crystal, case, method, remark, result
bare AlN(10-10), "band of the Mo-O stretch of O bonded to Mo (one mode per cell) at the reacting site after the step MoO2Cl2 → MoO2Cl* + Cl*, 0.9 nm² per periodic cell", DFT-PBEsol, "not checked against measurements; the product may have lower forms; rough, from few k-points", "infrared intensity (per cell, summed over both in-plane directions) 160 km/mol"
gaseous WCl5(NCMe), NCMe: acetonitrile, PBE0-D3(BJ), -, shortest W-Cl distance (centre to ligand) 2.254 Å; longest W-Cl distance (centre to ligand) 2.321 Å; W-N distance (centre to ligand) 2.176 Å; intrinsic atomic orbital charge on the central W 1.28 e; Bader charge on the central W 2.42 e
"hydroxylated monoclinic ZrO2(-111), with 4.5 bridging OH per nm²", "surface Zr atom (bonded to 6 O; 1.4 Å below the adsorbate-free surface's top heavy atom) beside the adsorbed product of the step OH* + MeSO3H → O3SMe* + H2O, coverage 0.75 per nm²", r2SCAN on r2SCAN+rVV10 geometries, the product may have lower forms, "Bader charge of Zr (ground state) 2.64 e; Bader charge of Zr (with the core hole, counting its charge) 2.68 e"
SiF₂ on the Si-terminated IrSi(011) surface (axes b < a < c), -, detailed balance with unit sticking on rev-vdW-DF2, this method missed its lab check on binding energies, log10 of the desorption rate constant in s⁻¹ (200 °C) -12.0; log10 of the desorption rate constant in s⁻¹ (300 °C) -7.0; log10 of the desorption rate constant in s⁻¹ (400 °C) -3.4